Relaxed structures from a DFT study of these cases:
- atomic F on the Si/Ti-terminated TiSi(210) surface; axes b < c < a, 1.0 F atoms/nm²
- subsurface interstitial F under the Si/Ti-terminated TiSi(210) surface; axes b < c < a, 1.0 F atoms/nm²
- inward diffusion of F at the Si/Ti-terminated TiSi(210) surface; axes b < c < a, 1.0 F atoms/nm²
- outward diffusion of F at the Si/Ti-terminated TiSi(210) surface; axes b < c < a, 1.0 F atoms/nm²
- the transition state for diffusion of F into the Si/Ti-terminated TiSi(210) surface; axes b < c < a, 1.0 F atoms/nm²

They can include metastable forms, forms that only their symmetry keeps from distorting, and reference structures, such as a clean host or a free molecule. Many lattices were held, and may come from another functional. Learned potentials proposed many of the starting structures, and made any amorphous part.

A slab (1 F, 40 Si and 40 Ti atoms), relaxed in rev-vdW-DF2 with the first 24 atoms held:
81
Lattice="10.9641 0 0 -4.5495 8.8918 0 0 0 24" pbc="T T F"
Si 2.249 3.132 5.5
Si 7.063 4.437 5.5
Si -0.026 7.578 5.5
Si 4.788 8.883 5.5
Ti 0.701 1.08 5.642
Ti 4.493 4.382 5.642
Ti -1.574 5.526 5.642
Ti 2.218 8.828 5.642
Ti 3.853 1.25 6.136
Ti 8.75 2.393 6.136
Ti 1.578 5.696 6.136
Ti 6.475 6.839 6.136
Si 6.18 2.338 6.278
Si 0.03 3.644 6.278
Si 3.905 6.785 6.278
Si -2.245 8.089 6.278
Si -0.157 1.901 7.926
Si 4.657 3.206 7.926
Si -2.432 6.347 7.926
Si 2.382 7.652 7.926
Ti 2.087 3.151 8.068
Ti 6.984 4.295 8.068
Ti -0.188 7.597 8.068
Ti 4.709 8.741 8.068
Ti 1.445 0.031 8.576
Ti 6.351 1.152 8.577
Ti -0.829 4.473 8.568
Ti 4.077 5.598 8.578
Si 3.773 1.113 8.699
Si 8.591 2.407 8.702
Si 1.504 5.553 8.693
Si 6.318 6.855 8.702
Si -0.013 6.424 10.322
Si 8.41 0.678 10.374
Si 2.268 1.986 10.367
Si 6.138 5.125 10.37
Ti -0.31 1.922 10.497
Ti 4.593 3.069 10.498
Ti -2.582 6.369 10.495
Ti 2.304 7.515 10.508
Ti 7.753 3.248 10.982
Ti 1.682 4.398 10.99
Ti 5.48 7.689 10.982
Ti -0.58 8.832 10.977
Si -0.881 4.327 11.136
Si -3.151 8.776 11.138
Si 6.206 1.199 11.153
Si 3.927 5.646 11.153
Si -0.131 0.759 12.759
Si 3.754 3.886 12.765
Si -2.411 5.22 12.764
Si 1.477 8.341 12.806
Ti -0.023 6.256 12.86
Ti 8.246 0.718 12.977
Ti 2.2 1.831 12.953
Ti 5.971 5.165 12.967
Ti 5.353 2.018 13.447
Ti -0.714 3.13 13.422
Ti -3.036 7.621 13.425
Ti 3.072 6.448 13.46
Si -0.726 8.798 13.546
Si 7.659 3.158 13.554
Si 1.557 4.342 13.588
Si 5.359 7.604 13.556
F -0.639 6.289 14.848
Ti -0.169 0.625 15.276
Ti 3.648 3.922 15.282
Ti -2.408 5.097 15.317
Si 6.238 3.948 15.448
Ti 1.32 8.414 15.355
Si 1.387 2.678 15.47
Si 3.926 8.372 15.454
Ti 3.024 0.768 15.716
Ti 7.908 1.923 15.703
Ti 5.63 6.368 15.703
Ti 0.726 5.21 15.825
Si 5.282 1.893 16.126
Si -0.867 3.157 16.113
Si 3.016 6.268 16.121
Si -3.142 7.636 16.135
Si -0.833 7.36 16.685

A slab (1 F, 40 Si and 40 Ti atoms), relaxed in rev-vdW-DF2 with the first 24 atoms held:
81
Lattice="10.9641 0 0 -4.5495 8.8918 0 0 0 24" pbc="T T F"
Si 2.249 3.132 5.5
Si 7.063 4.437 5.5
Si -0.026 7.578 5.5
Si 4.788 8.883 5.5
Ti 0.701 1.08 5.642
Ti 4.493 4.382 5.642
Ti -1.574 5.526 5.642
Ti 2.218 8.828 5.642
Ti 3.853 1.25 6.136
Ti 8.75 2.393 6.136
Ti 1.578 5.696 6.136
Ti 6.475 6.839 6.136
Si 6.18 2.338 6.278
Si 0.03 3.644 6.278
Si 3.905 6.785 6.278
Si -2.245 8.089 6.278
Si -0.157 1.901 7.926
Si 4.657 3.206 7.926
Si -2.432 6.347 7.926
Si 2.382 7.652 7.926
Ti 2.087 3.151 8.068
Ti 6.984 4.295 8.068
Ti -0.188 7.597 8.068
Ti 4.709 8.741 8.068
Ti 1.443 0.029 8.583
Ti 6.349 1.15 8.577
Ti -0.83 4.478 8.575
Ti 4.074 5.595 8.578
Si 3.774 1.107 8.699
Si 8.586 2.409 8.691
Si 1.498 5.558 8.707
Si 6.316 6.851 8.697
Si 2.26 1.981 10.347
Si 8.402 0.685 10.361
Si 6.137 5.124 10.367
Si -0.008 6.431 10.378
Ti -0.318 1.939 10.457
Ti 4.585 3.068 10.502
Ti -2.587 6.372 10.506
Ti 2.32 7.514 10.495
Ti 7.751 3.243 10.971
Ti 1.69 4.384 11.002
Ti 5.461 7.688 10.963
Ti -0.604 8.839 10.998
Si -0.874 4.322 11.143
Si 6.196 1.194 11.151
Si 3.927 5.644 11.152
Si -3.176 8.776 11.159
Si -0.251 0.819 12.67
Si 3.778 3.9 12.781
Si -2.389 5.195 12.754
Si 1.52 8.304 12.763
Ti 2.261 1.859 12.891
Ti 8.216 0.724 12.971
Ti 5.992 5.182 12.965
Ti -0.048 6.24 12.974
Ti -2.996 7.542 13.437
Ti 5.352 2.011 13.463
Ti -0.704 3.168 13.465
Si 7.653 3.163 13.546
Ti 3.091 6.448 13.465
Si 5.38 7.627 13.544
Si 1.576 4.332 13.603
Si -0.592 8.744 13.573
F 1.624 0.517 14.386
Ti -0.23 0.684 15.312
Ti 3.644 3.918 15.302
Ti -2.451 5.113 15.267
Ti 1.376 8.372 15.303
Si 6.224 3.952 15.428
Si -0.934 7.201 15.496
Si 3.935 8.371 15.458
Ti 7.914 1.927 15.687
Si 1.342 2.865 15.708
Ti 0.702 5.322 15.727
Ti 5.651 6.393 15.699
Ti 3.073 0.893 15.763
Si 5.342 1.863 16.144
Si 3.021 6.286 16.137
Si -0.925 3.239 16.157
Si -3.13 7.512 16.334

A slab (1 F, 40 Si and 40 Ti atoms), relaxed in rev-vdW-DF2 with the first 24 atoms held:
81
Lattice="10.9641 0 0 -4.5495 8.8918 0 0 0 24" pbc="T T F"
Si 2.249 3.132 5.5
Si 7.063 4.437 5.5
Si -0.026 7.578 5.5
Si 4.788 8.883 5.5
Ti 0.701 1.08 5.642
Ti 4.493 4.382 5.642
Ti -1.574 5.526 5.642
Ti 2.218 8.828 5.642
Ti 3.853 1.25 6.136
Ti 8.75 2.393 6.136
Ti 1.578 5.696 6.136
Ti 6.475 6.839 6.136
Si 6.18 2.338 6.278
Si 0.03 3.644 6.278
Si 3.905 6.785 6.278
Si -2.245 8.089 6.278
Si -0.157 1.901 7.926
Si 4.657 3.206 7.926
Si -2.432 6.347 7.926
Si 2.382 7.652 7.926
Ti 2.087 3.151 8.068
Ti 6.984 4.295 8.068
Ti -0.188 7.597 8.068
Ti 4.709 8.741 8.068
Ti 1.439 0.038 8.584
Ti 6.338 1.145 8.563
Ti -0.838 4.475 8.584
Ti 4.074 5.601 8.581
Si 3.769 1.114 8.7
Si 8.585 2.401 8.708
Si 1.493 5.559 8.702
Si 6.315 6.865 8.706
Si 8.37 0.578 10.289
Si 2.281 1.992 10.376
Si 6.128 5.151 10.375
Si -0.008 6.473 10.369
Ti -0.269 1.93 10.473
Ti 4.602 3.077 10.502
Ti -2.59 6.377 10.504
Ti 2.296 7.489 10.502
Ti 7.708 3.277 10.953
Ti 1.698 4.398 10.994
Ti 5.495 7.715 11.011
Ti -0.571 8.86 10.989
Si -0.844 4.462 11.149
Si -3.115 8.763 11.145
Si 6.218 1.2 11.153
Si 3.93 5.658 11.163
F 9.209 2.257 12.035
Si -0.016 0.655 12.813
Si 3.775 3.892 12.782
Si -2.4 5.218 12.789
Si 1.471 8.327 12.772
Ti 2.215 1.847 12.975
Ti 5.964 5.191 12.995
Ti -0.073 6.289 13
Ti 8.207 0.677 13.061
Ti 5.361 2.012 13.463
Ti 3.078 6.47 13.465
Ti -2.977 7.588 13.469
Ti -0.677 3.187 13.567
Si 1.576 4.371 13.575
Si 5.373 7.597 13.604
Si -0.722 8.815 13.568
Si 7.55 3.281 13.697
Ti -0.194 0.681 15.3
Ti 3.63 3.94 15.302
Ti -2.453 5.136 15.325
Ti 1.36 8.399 15.286
Si 1.346 2.763 15.493
Si -0.93 7.216 15.484
Si 3.939 8.387 15.509
Si 6.202 3.97 15.57
Ti 2.985 0.865 15.718
Ti 7.92 1.925 15.724
Ti 0.701 5.308 15.717
Ti 5.629 6.393 15.758
Si 5.279 1.86 16.149
Si 2.998 6.304 16.141
Si -3.174 7.688 16.14
Si -0.901 3.238 16.193

A slab (1 F, 40 Si and 40 Ti atoms), relaxed in rev-vdW-DF2 with the first 24 atoms held:
81
Lattice="10.9641 0 0 -4.5495 8.8918 0 0 0 24" pbc="T T F"
Si 2.249 3.132 5.5
Si 7.063 4.437 5.5
Si -0.026 7.578 5.5
Si 4.788 8.883 5.5
Ti 0.701 1.08 5.642
Ti 4.493 4.382 5.642
Ti -1.574 5.526 5.642
Ti 2.218 8.828 5.642
Ti 3.853 1.25 6.136
Ti 8.75 2.393 6.136
Ti 1.578 5.696 6.136
Ti 6.475 6.839 6.136
Si 6.18 2.338 6.278
Si 0.03 3.644 6.278
Si 3.905 6.785 6.278
Si -2.245 8.089 6.278
Si -0.157 1.901 7.926
Si 4.657 3.206 7.926
Si -2.432 6.347 7.926
Si 2.382 7.652 7.926
Ti 2.087 3.151 8.068
Ti 6.984 4.295 8.068
Ti -0.188 7.597 8.068
Ti 4.709 8.741 8.068
Ti 1.44 0.028 8.591
Ti 6.342 1.152 8.571
Ti -0.827 4.477 8.584
Ti 4.078 5.598 8.577
Si 3.763 1.111 8.696
Si 8.59 2.437 8.683
Si 1.491 5.557 8.695
Si 6.318 6.852 8.699
Si 8.399 0.764 10.296
Si 2.264 1.985 10.379
Si 6.165 5.105 10.363
Si -0.019 6.423 10.374
Ti -0.307 1.913 10.518
Ti 4.601 3.036 10.503
Ti -2.585 6.372 10.509
Ti 2.288 7.492 10.469
Ti 7.762 3.254 10.996
Ti 1.684 4.393 10.991
Ti 5.529 7.686 10.969
Ti -0.593 8.841 10.978
Si 3.97 5.488 11.122
Si 6.217 1.19 11.157
Si -0.877 4.319 11.159
Si -3.143 8.774 11.168
F 3.666 7.79 12.058
Si -0.127 0.75 12.803
Si 3.76 3.843 12.791
Si -2.396 5.224 12.78
Si 1.36 8.381 12.787
Ti 8.263 0.788 13.041
Ti 2.193 1.814 12.983
Ti 5.967 5.165 12.97
Ti -0.054 6.26 12.977
Ti 5.363 2.014 13.47
Ti -0.726 3.145 13.466
Ti -2.942 7.6 13.484
Si 7.648 3.187 13.579
Si 1.552 4.324 13.566
Ti 3.06 6.39 13.558
Si -0.744 8.815 13.586
Si 5.528 7.563 13.716
Ti -0.141 0.655 15.337
Ti 3.641 3.937 15.298
Ti -2.428 5.1 15.297
Ti 1.386 8.369 15.291
Si 1.361 2.742 15.49
Si 6.232 3.929 15.474
Si -0.907 7.186 15.488
Si 3.967 8.369 15.485
Ti 2.989 0.836 15.74
Ti 7.934 1.919 15.712
Ti 0.736 5.293 15.711
Ti 5.659 6.342 15.831
Si 5.295 1.841 16.133
Si -0.878 3.211 16.142
Si 3.02 6.289 16.199
Si -3.136 7.645 16.177

A slab (1 F, 40 Si and 40 Ti atoms), relaxed in rev-vdW-DF2 with the first 24 atoms held:
81
Lattice="10.9641 0 0 -4.5495 8.8918 0 0 0 24" pbc="T T F"
Si 2.249 3.132 5.5
Si 7.063 4.437 5.5
Si -0.026 7.578 5.5
Si 4.788 8.883 5.5
Ti 0.701 1.08 5.642
Ti 4.493 4.382 5.642
Ti -1.574 5.526 5.642
Ti 2.218 8.828 5.642
Ti 3.853 1.25 6.136
Ti 8.75 2.393 6.136
Ti 1.578 5.696 6.136
Ti 6.475 6.839 6.136
Si 6.18 2.338 6.278
Si 0.03 3.644 6.278
Si 3.905 6.785 6.278
Si -2.245 8.089 6.278
Si -0.157 1.901 7.926
Si 4.657 3.206 7.926
Si -2.432 6.347 7.926
Si 2.382 7.652 7.926
Ti 2.087 3.151 8.068
Ti 6.984 4.295 8.068
Ti -0.188 7.597 8.068
Ti 4.709 8.741 8.068
Ti 1.438 0.024 8.58
Ti 6.354 1.152 8.575
Ti -0.829 4.476 8.583
Ti 4.075 5.597 8.575
Si 3.765 1.112 8.685
Si 8.595 2.407 8.701
Si 1.5 5.557 8.707
Si 6.311 6.849 8.698
Si 8.426 0.671 10.37
Si 2.265 1.978 10.37
Si 6.123 5.113 10.369
Si -0.012 6.41 10.367
Ti -0.306 1.905 10.503
Ti 4.593 3.048 10.488
Ti -2.616 6.329 10.46
Ti 2.303 7.517 10.512
Ti -0.54 8.885 10.947
Ti 7.766 3.248 10.981
Ti 1.685 4.384 10.998
Ti 5.479 7.678 10.981
Si 6.233 1.205 11.137
Si -0.873 4.308 11.146
Si 3.918 5.64 11.149
Si -3.169 8.775 11.161
F -1.188 7.746 12.738
Si -0.142 0.758 12.785
Si 3.775 3.87 12.757
Si -2.4 5.203 12.77
Si 1.536 8.36 12.8
Ti 8.257 0.734 12.973
Ti 2.178 1.836 12.975
Ti 5.975 5.166 12.978
Ti 0.057 6.14 13.012
Ti 5.438 2.077 13.4
Ti -0.702 3.157 13.449
Ti 3.051 6.411 13.456
Si 7.69 3.17 13.567
Si 1.602 4.276 13.59
Ti -3.14 7.587 13.583
Si 5.303 7.597 13.554
Si 3.937 0.205 13.836
Ti -0.203 0.607 15.298
Ti 3.627 3.89 15.276
Ti -2.465 5.092 15.304
Ti 1.333 8.306 15.313
Si 1.318 2.708 15.477
Si 6.207 3.909 15.455
Si 3.913 8.345 15.477
Ti 7.876 1.895 15.698
Ti 0.679 5.266 15.685
Ti 5.608 6.341 15.697
Si -0.95 7.164 15.697
Ti 2.876 0.793 15.894
Si 5.239 1.811 16.092
Si -0.929 3.178 16.112
Si 2.989 6.247 16.125
Si -3.231 7.608 16.23

A slab (1 F, 40 Si and 40 Ti atoms), relaxed in rev-vdW-DF2 with the first 24 atoms held:
81
Lattice="10.9641 0 0 -4.5495 8.8918 0 0 0 24" pbc="T T F"
Si 2.249 3.132 5.5
Si 7.063 4.437 5.5
Si -0.026 7.578 5.5
Si 4.788 8.883 5.5
Ti 0.701 1.08 5.642
Ti 4.493 4.382 5.642
Ti -1.574 5.526 5.642
Ti 2.218 8.828 5.642
Ti 3.853 1.25 6.136
Ti 8.75 2.393 6.136
Ti 1.578 5.696 6.136
Ti 6.475 6.839 6.136
Si 6.18 2.338 6.278
Si 0.03 3.644 6.278
Si 3.905 6.785 6.278
Si -2.245 8.089 6.278
Si -0.157 1.901 7.926
Si 4.657 3.206 7.926
Si -2.432 6.347 7.926
Si 2.382 7.652 7.926
Ti 2.087 3.151 8.068
Ti 6.984 4.295 8.068
Ti -0.188 7.597 8.068
Ti 4.709 8.741 8.068
Ti 1.443 0.025 8.573
Ti 6.351 1.152 8.576
Ti -0.831 4.475 8.576
Ti 4.075 5.597 8.574
Si 3.777 1.106 8.693
Si 8.594 2.406 8.703
Si 1.496 5.559 8.694
Si 6.315 6.852 8.703
Si 2.259 1.977 10.323
Si 8.413 0.675 10.372
Si 6.133 5.123 10.372
Si -0.012 6.428 10.359
Ti -0.308 1.915 10.512
Ti 4.58 3.065 10.502
Ti -2.589 6.371 10.499
Ti 2.314 7.513 10.494
Ti 7.75 3.241 10.979
Ti 1.69 4.386 10.965
Ti 5.48 7.695 10.989
Ti -0.599 8.839 10.99
Si 6.2 1.194 11.148
Si -0.882 4.326 11.139
Si 3.928 5.645 11.146
Si -3.163 8.775 11.149
Si -0.115 0.791 12.822
Si 3.75 3.894 12.786
Si -2.418 5.202 12.756
Si 1.477 8.324 12.761
Ti 2.247 1.808 12.868
Ti -0.098 6.284 12.935
Ti 8.247 0.713 12.965
Ti 5.963 5.163 12.973
Ti -0.768 3.17 13.432
Ti 3.076 6.457 13.437
Ti -2.996 7.582 13.444
Ti 5.348 1.985 13.451
Si 7.621 3.149 13.549
Si 1.511 4.381 13.517
Si 5.381 7.605 13.562
Si -0.721 8.771 13.586
F 2.091 2.129 14.895
Ti 3.495 3.849 15.317
Ti -2.492 5.052 15.269
Ti 1.36 8.325 15.277
Ti -0.163 0.655 15.369
Si 6.142 3.893 15.43
Si -0.905 7.078 15.445
Si 3.95 8.367 15.456
Ti 7.85 1.893 15.689
Ti 0.727 5.164 15.74
Ti 5.626 6.347 15.702
Ti 3.018 0.694 15.866
Si 5.273 1.782 16.143
Si -0.936 3.157 16.119
Si 3.001 6.277 16.101
Si -3.156 7.578 16.126
Si 1.27 2.815 16.796

A slab (1 F, 40 Si and 40 Ti atoms), relaxed in rev-vdW-DF2 with the first 24 atoms held:
81
Lattice="10.9641 0 0 -4.5495 8.8918 0 0 0 24" pbc="T T F"
Si 2.249 3.132 5.5
Si 7.063 4.437 5.5
Si -0.026 7.578 5.5
Si 4.788 8.883 5.5
Ti 0.701 1.08 5.642
Ti 4.493 4.382 5.642
Ti -1.574 5.526 5.642
Ti 2.218 8.828 5.642
Ti 3.853 1.25 6.136
Ti 8.75 2.393 6.136
Ti 1.578 5.696 6.136
Ti 6.475 6.839 6.136
Si 6.18 2.338 6.278
Si 0.03 3.644 6.278
Si 3.905 6.785 6.278
Si -2.245 8.089 6.278
Si -0.157 1.901 7.926
Si 4.657 3.206 7.926
Si -2.432 6.347 7.926
Si 2.382 7.652 7.926
Ti 2.087 3.151 8.068
Ti 6.984 4.295 8.068
Ti -0.188 7.597 8.068
Ti 4.709 8.741 8.068
Ti 1.443 0.029 8.574
Ti 6.351 1.153 8.581
Ti -0.832 4.478 8.577
Ti 4.077 5.597 8.568
Si 3.772 1.109 8.698
Si 8.59 2.411 8.704
Si 1.495 5.562 8.694
Si 6.319 6.85 8.691
Si 8.406 0.678 10.364
Si 2.266 1.978 10.363
Si 6.139 5.12 10.361
Si -0.012 6.426 10.37
Ti -0.311 1.922 10.491
Ti 4.595 3.061 10.486
Ti -2.587 6.365 10.499
Ti 2.306 7.518 10.51
Ti 5.477 7.691 10.949
Ti 7.749 3.235 10.993
Ti 1.681 4.39 10.958
Ti -0.586 8.837 10.986
Si -0.888 4.324 11.146
Si 3.926 5.64 11.125
Si -3.156 8.772 11.139
Si 6.2 1.188 11.16
Si -0.139 0.77 12.745
Si 3.743 3.878 12.732
Si -2.414 5.208 12.769
Si 1.476 8.334 12.822
Ti 2.186 1.827 12.946
Ti 8.237 0.717 12.964
Ti 5.968 5.139 12.952
Ti -0.085 6.275 12.96
Ti 5.344 2.019 13.441
Ti -0.735 3.152 13.441
Ti 3.069 6.431 13.409
Ti -2.993 7.608 13.438
Si 1.528 4.355 13.518
Si 5.393 7.573 13.484
Si 7.656 3.14 13.599
Si -0.729 8.813 13.559
Ti -0.17 0.647 15.249
Ti 3.586 3.993 15.225
Ti -2.454 5.112 15.282
Si 4.005 8.302 15.264
Si 1.309 2.764 15.428
Si 6.207 3.952 15.438
Ti 1.374 8.487 15.427
Si -0.929 7.215 15.474
Ti 2.899 0.842 15.679
Ti 0.677 5.293 15.664
Ti 5.62 6.364 15.671
Ti 7.816 1.846 15.819
Si 5.046 2.01 16.025
Si -0.949 3.195 16.111
Si 2.989 6.329 16.097
Si -3.197 7.644 16.108
F 7.07 0.556 17.123

A slab (1 F, 40 Si and 40 Ti atoms), relaxed in rev-vdW-DF2 with the first 24 atoms held:
81
Lattice="10.9641 0 0 -4.5495 8.8918 0 0 0 24" pbc="T T F"
Si 2.249 3.132 5.5
Si 7.063 4.437 5.5
Si -0.026 7.578 5.5
Si 4.788 8.883 5.5
Ti 0.701 1.08 5.642
Ti 4.493 4.382 5.642
Ti -1.574 5.526 5.642
Ti 2.218 8.828 5.642
Ti 3.853 1.25 6.136
Ti 8.75 2.393 6.136
Ti 1.578 5.696 6.136
Ti 6.475 6.839 6.136
Si 6.18 2.338 6.278
Si 0.03 3.644 6.278
Si 3.905 6.785 6.278
Si -2.245 8.089 6.278
Si -0.157 1.901 7.926
Si 4.657 3.206 7.926
Si -2.432 6.347 7.926
Si 2.382 7.652 7.926
Ti 2.087 3.151 8.068
Ti 6.984 4.295 8.068
Ti -0.188 7.597 8.068
Ti 4.709 8.741 8.068
Ti 1.442 0.029 8.575
Ti 6.352 1.151 8.571
Ti -0.832 4.476 8.576
Ti 4.078 5.597 8.576
Si 3.77 1.112 8.694
Si 8.59 2.413 8.704
Si 1.496 5.559 8.694
Si 6.318 6.851 8.702
Si 8.408 0.677 10.355
Si 2.263 1.976 10.362
Si 6.139 5.12 10.374
Si -0.012 6.423 10.364
Ti -0.313 1.918 10.495
Ti 4.586 3.067 10.491
Ti -2.588 6.36 10.503
Ti 2.313 7.512 10.492
Ti 7.75 3.234 10.997
Ti 1.688 4.391 10.963
Ti 5.472 7.692 10.975
Ti -0.592 8.834 10.968
Si 6.197 1.194 11.137
Si -0.885 4.323 11.144
Si 3.929 5.645 11.146
Si -3.16 8.768 11.142
Si -0.136 0.77 12.758
Si 3.754 3.879 12.752
Si -2.412 5.19 12.771
Si 1.476 8.331 12.753
Ti 8.245 0.708 12.932
Ti 2.198 1.823 12.947
Ti 5.978 5.146 12.984
Ti -0.079 6.27 12.951
Ti 5.35 2 13.432
Ti -0.716 3.152 13.432
Ti 3.068 6.457 13.439
Ti -3.007 7.592 13.437
Si 1.551 4.356 13.528
Si 5.37 7.602 13.545
Si -0.734 8.792 13.531
Si 7.664 3.12 13.634
Ti -0.175 0.648 15.263
Ti 3.617 3.939 15.259
Ti -2.463 5.102 15.282
Ti 1.325 8.377 15.258
Si 1.336 2.746 15.425
Si -0.95 7.184 15.441
Si 3.919 8.382 15.398
Si 6.202 3.926 15.468
Ti 2.938 0.83 15.67
Ti 0.692 5.29 15.673
Ti 5.612 6.364 15.692
Si 5.186 1.86 16.071
Ti 7.871 1.893 16.072
Si -0.88 3.234 16.076
Si 2.983 6.313 16.105
Si -3.19 7.64 16.111
F 7.891 1.72 17.867

A slab (1 F, 40 Si and 40 Ti atoms), relaxed in rev-vdW-DF2 with the first 24 atoms held:
81
Lattice="10.9641 0 0 -4.5495 8.8918 0 0 0 24" pbc="T T F"
Si 2.249 3.132 5.5
Si 7.063 4.437 5.5
Si -0.026 7.578 5.5
Si 4.788 8.883 5.5
Ti 0.701 1.08 5.642
Ti 4.493 4.382 5.642
Ti -1.574 5.526 5.642
Ti 2.218 8.828 5.642
Ti 3.853 1.25 6.136
Ti 8.75 2.393 6.136
Ti 1.578 5.696 6.136
Ti 6.475 6.839 6.136
Si 6.18 2.338 6.278
Si 0.03 3.644 6.278
Si 3.905 6.785 6.278
Si -2.245 8.089 6.278
Si -0.157 1.901 7.926
Si 4.657 3.206 7.926
Si -2.432 6.347 7.926
Si 2.382 7.652 7.926
Ti 2.087 3.151 8.068
Ti 6.984 4.295 8.068
Ti -0.188 7.597 8.068
Ti 4.709 8.741 8.068
Ti 1.445 0.033 8.577
Ti 6.345 1.153 8.592
Ti -0.833 4.473 8.566
Ti 4.078 5.601 8.578
Si 3.777 1.106 8.704
Si 8.589 2.402 8.702
Si 1.503 5.554 8.694
Si 6.32 6.856 8.702
Si 2.258 1.984 10.348
Si -0.019 6.422 10.317
Si 8.399 0.677 10.374
Si 6.141 5.125 10.37
Ti -0.323 1.918 10.483
Ti 4.588 3.07 10.5
Ti -2.581 6.375 10.504
Ti 2.301 7.518 10.514
Ti 7.744 3.232 10.988
Ti 1.68 4.4 10.993
Ti 5.475 7.694 10.975
Ti -0.591 8.818 10.973
Si -0.891 4.313 11.118
Si 3.932 5.65 11.148
Si 6.183 1.18 11.179
Si -3.154 8.779 11.152
Si -0.178 0.766 12.745
Si 3.75 3.918 12.772
Si -2.393 5.2 12.76
Ti -0.008 6.218 12.824
Si 1.405 8.343 12.823
Ti 2.054 1.961 12.884
Ti 8.218 0.703 12.974
Ti 5.989 5.161 12.969
Ti -0.709 3.17 13.429
Ti 3.085 6.467 13.444
Ti -3.09 7.568 13.417
F 3.554 0.832 13.502
Ti 5.328 2.013 13.47
Si 5.35 7.6 13.547
Si 7.656 3.151 13.555
Si 1.552 4.399 13.612
Si -0.951 7.237 14.804
Ti -0.131 0.625 15.255
Ti 3.662 3.95 15.298
Ti -2.396 5.101 15.317
Ti 1.342 8.3 15.38
Si 3.949 8.365 15.446
Ti 3.062 0.76 15.509
Si 1.392 2.728 15.461
Si 6.242 3.936 15.451
Ti 7.912 1.917 15.7
Ti 5.663 6.383 15.693
Ti 0.617 5.366 15.773
Si 5.282 1.843 16.121
Si -0.864 3.152 16.097
Si 3.012 6.27 16.117
Si -3.066 7.626 16.118
Si -0.786 7.22 17.101

A slab (1 F, 40 Si and 40 Ti atoms), relaxed in rev-vdW-DF2 with the first 24 atoms held:
81
Lattice="10.9641 0 0 -4.5495 8.8918 0 0 0 24" pbc="T T F"
Si 2.249 3.132 5.5
Si 7.063 4.437 5.5
Si -0.026 7.578 5.5
Si 4.788 8.883 5.5
Ti 0.701 1.08 5.642
Ti 4.493 4.382 5.642
Ti -1.574 5.526 5.642
Ti 2.218 8.828 5.642
Ti 3.853 1.25 6.136
Ti 8.75 2.393 6.136
Ti 1.578 5.696 6.136
Ti 6.475 6.839 6.136
Si 6.18 2.338 6.278
Si 0.03 3.644 6.278
Si 3.905 6.785 6.278
Si -2.245 8.089 6.278
Si -0.157 1.901 7.926
Si 4.657 3.206 7.926
Si -2.432 6.347 7.926
Si 2.382 7.652 7.926
Ti 2.087 3.151 8.068
Ti 6.984 4.295 8.068
Ti -0.188 7.597 8.068
Ti 4.709 8.741 8.068
Ti 1.443 0.027 8.568
Ti 6.35 1.153 8.58
Ti -0.832 4.475 8.584
Ti 4.077 5.596 8.566
Si 3.774 1.108 8.695
Si 8.592 2.408 8.704
Si 1.492 5.56 8.699
Si 6.317 6.852 8.7
Si 2.256 1.978 10.338
Si 8.409 0.68 10.371
Si 6.133 5.126 10.371
Si -0.018 6.428 10.375
Ti -0.316 1.92 10.496
Ti 4.585 3.065 10.493
Ti -2.589 6.359 10.5
Ti 2.3 7.524 10.486
Ti 7.747 3.243 10.991
Ti 1.675 4.391 10.975
Ti 5.475 7.692 10.978
Ti -0.595 8.846 10.985
Si 3.917 5.683 11.117
Si -3.171 8.764 11.13
Si 6.199 1.199 11.156
Si -0.889 4.318 11.155
Si 3.732 3.998 12.691
Si -0.142 0.768 12.764
Si -2.405 5.222 12.778
Si 1.5 8.312 12.756
Ti 2.171 1.778 12.87
Ti 8.246 0.719 12.972
Ti 5.977 5.164 12.981
Ti -0.052 6.231 12.973
Ti -3.007 7.613 13.45
Ti 5.379 2.002 13.464
Ti -0.722 3.145 13.462
Ti 3.071 6.458 13.461
Si 7.648 3.161 13.564
Si 1.553 4.313 13.577
Si 5.372 7.602 13.553
Si -0.693 8.643 13.552
F 3.503 2.18 14.422
Ti -0.161 0.654 15.284
Ti 3.644 4.05 15.349
Ti -2.48 5.078 15.294
Ti 1.352 8.354 15.28
Si 3.95 8.383 15.431
Si 6.205 3.892 15.5
Si -0.933 7.136 15.499
Ti 7.904 1.905 15.707
Si 1.272 2.768 15.716
Ti 0.724 5.281 15.714
Ti 5.613 6.346 15.692
Ti 3.025 0.757 15.781
Si -3.187 7.619 16.116
Si -0.939 3.213 16.167
Si 2.981 6.35 16.153
Si 5.419 1.768 16.355
